WO3 in P-421m, 8 GPa / PBE (remark: doubtful: it includes the strain energy of another functional's geometry) / enthalpy relative to the P4/ncc phase: 33.30 meV atom⁻¹